Computed values

r2SCAN+rVV10 run on Cu2ZnSi0.333Ge0.667Te4 [I-42m], random-alloy phase finished: volume = 26.6 Å³/atom
PBE0 run on aluminum nitride, Ge(Al)–Vac(N) complex finished: binding energy (positive if they attract) (Ge_Al(+1) + v_N(+2) → Ge_Al–v_N(+3)) = -0.92 eV, binding energy (positive if they attract) (Ge_Al(+1) + v_N(+1) → Ge_Al–v_N(+2)) = -0.01 eV, binding energy (positive if they attract) (Ge_Al(+1) + v_N(0) → Ge_Al–v_N(+1)) = 1.23 eV, binding energy (positive if they attract) (Ge_Al(+1) + v_N(-1) → Ge_Al–v_N(0)) = 2.61 eV, binding energy (positive if they attract) (Ge_Al(-1) + v_N(-1) → Ge_Al–v_N(-2)) = 2.70 eV
HSE06 run on Li4UO5 (110) [I4/m], terminated by Li over O, from the bulk band edges finished: electron affinity = 2.56 eV
r2SCAN+rVV10 with HSE06 band edges run on Si2Se [Cmcm], N on Se's site, in the growth that favours it most finished: formation energy with Fermi level in mid gap = 2.47 eV